compound; space group; method; result
C8H6O5Pb; P21/c, monoclinic; r2SCAN+rVV10; "dE_g/dP -93.2 meV/GPa; calculated slope of Eg versus the natural logarithm of volume 2.29 eV; calculated aV (lowest direct gap) 2.02 eV; bulk modulus B 24.5 GPa"
In2GeSe4; C2/m, monoclinic; r2SCAN+rVV10; "dE_g/dP -26.5 meV/GPa; calculated slope of Eg versus the natural logarithm of volume 1.36 eV; calculated aV (lowest direct gap) 5.56 eV; bulk modulus B 51.4 GPa"
C10H10CoN4O4; P21/c, monoclinic; r2SCAN+rVV10; "dE_g/dP -18.4 meV/GPa; calculated slope of Eg versus the natural logarithm of volume 0.55 eV; calculated aV (lowest direct gap) 0.44 eV; logarithmic derivative of the magnetic moment with respect to volume 0.00; bulk modulus B 30.1 GPa"
BaCu(CO3)2; P-1; r²SCAN; "dE_g/dP 44.3 meV/GPa; calculated slope of Eg versus the natural logarithm of volume -0.81 eV; calculated aV (lowest direct gap) -0.71 eV; logarithmic derivative of the magnetic moment with respect to volume 0.18; bulk modulus B 18.2 GPa"
Cs2RbFeC6N6; P21/c, monoclinic; r²SCAN; "dE_g/dP -44.8 meV/GPa; calculated slope of Eg versus the natural logarithm of volume 0.66 eV; calculated aV (lowest direct gap) 0.48 eV; logarithmic derivative of the magnetic moment with respect to volume 0.00; bulk modulus B 14.7 GPa"
La3YCu2O8; P4mm; r²SCAN; "dE_g/dP 1.0 meV/GPa; calculated slope of Eg versus the natural logarithm of volume -0.14 eV; calculated aV (lowest direct gap) -0.12 eV; logarithmic derivative of the magnetic moment with respect to volume 0.14; bulk modulus B 142 GPa"
C16H39NaO6Si3; R3; r2SCAN+rVV10; "dE_g/dP 338 meV/GPa; calculated slope of Eg versus the natural logarithm of volume -2.78 eV; calculated aV (lowest direct gap) -2.86 eV; bulk modulus B 8.2 GPa"
Mn2CoO6; C2/m, monoclinic; r2SCAN+U+rVV10; "dE_g/dP -68.9 meV/GPa; calculated slope of Eg versus the natural logarithm of volume 2.90 eV; calculated aV (lowest direct gap) 1.93 eV; logarithmic derivative of the magnetic moment with respect to volume 0.15; bulk modulus B 42.0 GPa"
Cd3SiO5; P4/nmm; r²SCAN; "dE_g/dP 20.0 meV/GPa; calculated slope of Eg versus the natural logarithm of volume -2.79 eV; calculated aV (lowest direct gap) -2.79 eV; bulk modulus B 139 GPa"
cobalt(III) phosphate; Pna21, orthorhombic; r2SCAN+U; "dE_g/dP 68.0 meV/GPa; calculated slope of Eg versus the natural logarithm of volume -1.02 eV; logarithmic derivative of the magnetic moment with respect to volume -0.02; bulk modulus B 14.9 GPa"
NaAu(IO3)4; P1; r²SCAN; "dE_g/dP -3.8 meV/GPa; calculated slope of Eg versus the natural logarithm of volume 0.08 eV; calculated aV (lowest direct gap) -0.17 eV; bulk modulus B 21.0 GPa"
Mn2ZnCuBa2F14; C2/c, monoclinic; r2SCAN+U; "dE_g/dP -26.1 meV/GPa; calculated slope of Eg versus the natural logarithm of volume 1.61 eV; calculated aV (lowest direct gap) 1.61 eV; logarithmic derivative of the magnetic moment with respect to volume 0.04; bulk modulus B 61.6 GPa"
brownmillerite barium indate; -; r²SCAN; "dE_g/dP 8.3 meV/GPa; calculated slope of Eg versus the natural logarithm of volume -0.86 eV; calculated aV (lowest direct gap) -0.86 eV; bulk modulus B 103 GPa"
InSbSe; Pm; r2SCAN+rVV10; "dE_g/dP 38.5 meV/GPa; calculated slope of Eg versus the natural logarithm of volume -0.76 eV; calculated aV (lowest direct gap) -0.34 eV; bulk modulus B 19.8 GPa"
Sn2CoBa3O9; P-3m1, trigonal; r2SCAN+U; "dE_g/dP 10.1 meV/GPa; calculated slope of Eg versus the natural logarithm of volume -1.56 eV; calculated aV (lowest direct gap) -1.49 eV; logarithmic derivative of the magnetic moment with respect to volume -0.02; bulk modulus B 154 GPa"
Co4SrBa3O12; Pmm2, orthorhombic; r2SCAN+U; "dE_g/dP -31.9 meV/GPa; calculated slope of Eg versus the natural logarithm of volume 3.06 eV; logarithmic derivative of the magnetic moment with respect to volume 0.94; bulk modulus B 96.0 GPa"